With r²SCAN+rVV10, we obtain for a short-circuited Ru(0001)/Hf₀.₅Zr₀.₅O₂(001)/Ru(0001) capacitor with a polar Pca2_1 film (8 cation planes thick, ordered alloy, hcp Ru strained to fit the film, abrupt single-domain model, polarization counted from cubic fluorite, polarized from bottom to top, with one O moved from the film's outermost layer into the electrode at the bottom interface, one per 79 Å², neutral cell, planes counted from the interface that the polarization points away from) (remark: not checked against measurements; the electrode is strained by up to 5.9%) an out-of-plane polar cation-anion offset in cation plane 2 of 0.31 Å, an out-of-plane polar cation-anion offset in cation plane 3 of 0.32 Å, an out-of-plane polar cation-anion offset in cation plane 4 of 0.32 Å, an out-of-plane polar cation-anion offset in cation plane 5 of 0.32 Å, an out-of-plane polar cation-anion offset in cation plane 6 of 0.33 Å and an out-of-plane polar cation-anion offset in cation plane 7 of 0.35 Å.
With r²SCAN+rVV10, we obtain for a shorted capacitor of polar (Pca21) Hf0.5Zr0.5O2 (001) between W(110) electrodes (8 cation planes thick, ordered alloy, bcc W strained to fit the film, single domain, polarization counted from cubic fluorite, with Ge in place of all the outermost cations at its top interface, polarized toward the top interface, planes counted from the interface that the polarization points away from) (remark: not checked against measurements; an interface reacted) an out-of-plane polar cation-anion offset in cation plane 2 of 0.27 Å, an out-of-plane polar cation-anion offset in cation plane 3 of 0.28 Å, an out-of-plane polar cation-anion offset in cation plane 4 of 0.28 Å, an out-of-plane polar cation-anion offset in cation plane 5 of 0.28 Å, an out-of-plane polar cation-anion offset in cation plane 6 of 0.29 Å and an out-of-plane polar cation-anion offset in cation plane 7 of 0.30 Å.